{"compound": "antimonene on SnS", "method": "r²SCAN+rVV10 with HSE06 band edges", "remark": "this method failed a lab check: barrier for holes", "VBO (bottom layer relative to the top layer) [eV]": -0.245}
{"compound": "HfSSe on Mo0.75W0.25Te2", "method": "r²SCAN+rVV10 with HSE06 band edges", "remark": "this method failed a lab check: barrier for holes", "VBO (bottom layer relative to the top layer) [eV]": 1.106}
{"compound": "PdSe2 on MoTeS", "method": "r²SCAN+rVV10 with HSE06 band edges", "remark": "this method failed a lab check: barrier for holes", "VBO (bottom layer relative to the top layer) [eV]": -0.200}
{"compound": "bilayer with InSe on top of WS₂", "method": "r²SCAN+rVV10 with HSE06 band edges", "remark": "this method failed a lab check: barrier for holes", "VBO (bottom layer relative to the top layer) [eV]": 0.580}
{"compound": "bilayer with GaSe on top of CdPSe₃", "method": "r²SCAN+rVV10 with HSE06 band edges", "remark": "this method failed a lab check: barrier for holes", "VBO (bottom layer relative to the top layer) [eV]": 0.116}
{"compound": "bilayer with PtSeTe on top of Mo₀.₅W₀.₅S₂", "method": "r²SCAN+rVV10 with HSE06 band edges", "remark": "this method failed a lab check: barrier for holes", "VBO (bottom layer relative to the top layer) [eV]": -1.149}
{"compound": "Sb2Te2Se on PtSe2", "method": "r²SCAN+rVV10 with HSE06 band edges", "remark": "this method failed a lab check: barrier for holes", "VBO (bottom layer relative to the top layer) [eV]": -0.568}
{"compound": "WSe2 on SnS", "method": "r²SCAN+rVV10 with HSE06 band edges", "remark": "this method failed a lab check: barrier for holes", "VBO (bottom layer relative to the top layer) [eV]": 0.123}
{"compound": "bilayer with PtTeSe on top of WSe₂", "method": "r²SCAN+rVV10 with HSE06 band edges", "remark": "this method failed a lab check: barrier for holes", "VBO (bottom layer relative to the top layer) [eV]": 0.329}
{"compound": "ZrS2 on SnSe2", "method": "r²SCAN+rVV10 with HSE06 band edges", "remark": "this method failed a lab check: barrier for holes", "VBO (bottom layer relative to the top layer) [eV]": 0.456}
{"compound": "SnS on ZrS2", "method": "r²SCAN+rVV10 with HSE06 band edges", "remark": "unreliable, as it has next to no gap; this method failed a lab check: barrier for holes", "VBO (bottom layer relative to the top layer) [eV]": -1.469}
{"compound": "bilayer with arsenene on top of SnSb₂Te₄", "method": "r²SCAN+rVV10 with HSE06 band edges", "remark": "this method failed a lab check: barrier for holes", "VBO (bottom layer relative to the top layer) [eV]": 0.673}
{"compound": "bilayer with ZrSe₃ on top of WSi₂N₄", "method": "r²SCAN+rVV10 with HSE06 band edges", "remark": "this method failed a lab check: barrier for holes", "VBO (bottom layer relative to the top layer) [eV]": 0.093}
{"compound": "bilayer with HfS₃ on top of WSSe", "method": "r²SCAN+rVV10 with HSE06 band edges", "remark": "this method failed a lab check: barrier for holes", "VBO (bottom layer relative to the top layer) [eV]": 1.299}
{"compound": "WTe2 on PtTeSe", "method": "r²SCAN+rVV10 with HSE06 band edges", "remark": "this method failed a lab check: barrier for holes", "VBO (bottom layer relative to the top layer) [eV]": -0.666}
{"compound": "bilayer with HfS₂ on top of HfSe₂", "method": "r²SCAN+rVV10 with HSE06 band edges", "remark": "this method failed a lab check: barrier for holes", "VBO (bottom layer relative to the top layer) [eV]": 0.994}
{"compound": "bilayer with Mo₀.₅W₀.₅Se₂ on top of PtSe₂", "method": "r²SCAN+rVV10 with HSE06 band edges", "remark": "this method failed a lab check: barrier for holes", "VBO (bottom layer relative to the top layer) [eV]": -0.380}
{"compound": "bilayer with MoSeTe on top of Mo₀.₅W₀.₅S₂", "method": "r²SCAN+rVV10 with HSE06 band edges", "remark": "this method failed a lab check: barrier for holes", "VBO (bottom layer relative to the top layer) [eV]": -1.014}
{"compound": "bilayer with Mo₀.₇₅W₀.₂₅Se₂ on top of ZrS₂", "method": "r²SCAN+rVV10 with HSE06 band edges", "remark": "this method failed a lab check: barrier for holes", "VBO (bottom layer relative to the top layer) [eV]": -1.397}
{"compound": "bilayer with GaSe on top of HfNCl", "method": "r²SCAN+rVV10 with HSE06 band edges", "remark": "this method failed a lab check: barrier for holes", "VBO (bottom layer relative to the top layer) [eV]": -1.144}
{"compound": "bilayer with MoSTe on top of PtSeTe", "method": "r²SCAN+rVV10 with HSE06 band edges", "remark": "this method failed a lab check: barrier for holes", "VBO (bottom layer relative to the top layer) [eV]": 0.005}
{"compound": "bilayer with In2Se3-tet on top of In2Se3-oct", "method": "r²SCAN+rVV10 with HSE06 band edges", "remark": "unreliable, as it has next to no gap; this method failed a lab check: barrier for holes", "VBO (bottom layer relative to the top layer) [eV]": -1.236}
{"compound": "PdS2 on MoTe2", "method": "r²SCAN+rVV10 with HSE06 band edges", "remark": "this method failed a lab check: barrier for holes", "VBO (bottom layer relative to the top layer) [eV]": 1.082}
{"compound": "bilayer with PtSTe on top of MoTe₂", "method": "r²SCAN+rVV10 with HSE06 band edges", "remark": "this method failed a lab check: barrier for holes", "VBO (bottom layer relative to the top layer) [eV]": -0.089}
{"compound": "bilayer with MoTeSe on top of Mo₀.₂₅W₀.₇₅Se₂", "method": "r²SCAN+rVV10 with HSE06 band edges", "remark": "this method failed a lab check: barrier for holes", "VBO (bottom layer relative to the top layer) [eV]": 0.388}
{"compound": "WTeS on PdS2", "method": "r²SCAN+rVV10 with HSE06 band edges", "remark": "this method failed a lab check: barrier for holes", "VBO (bottom layer relative to the top layer) [eV]": -0.184}
{"compound": "bilayer with In2Se3-tet on top of MoSe₂", "method": "r²SCAN+rVV10 with HSE06 band edges", "remark": "this method failed a lab check: barrier for holes", "VBO (bottom layer relative to the top layer) [eV]": -0.127}
{"compound": "bilayer with SnSe₂ on top of HfSSe", "method": "r²SCAN+rVV10 with HSE06 band edges", "remark": "this method failed a lab check: barrier for holes", "VBO (bottom layer relative to the top layer) [eV]": 0.315}
{"compound": "WTe2 on PtSSe", "method": "r²SCAN+rVV10 with HSE06 band edges", "remark": "this method failed a lab check: barrier for holes", "VBO (bottom layer relative to the top layer) [eV]": -1.205}
{"compound": "bilayer with BiBrTe on top of ZrNBr", "method": "r²SCAN+rVV10 with HSE06 band edges", "remark": "this method failed a lab check: barrier for holes", "VBO (bottom layer relative to the top layer) [eV]": -1.097}
{"compound": "bilayer with WS₂ on top of Sb₂Te₂Se", "method": "r²SCAN+rVV10 with HSE06 band edges", "remark": "this method failed a lab check: barrier for holes", "VBO (bottom layer relative to the top layer) [eV]": 0.638}
{"compound": "GaS on ZrNBr", "method": "r²SCAN+rVV10 with HSE06 band edges", "remark": "this method failed a lab check: barrier for holes", "VBO (bottom layer relative to the top layer) [eV]": -0.188}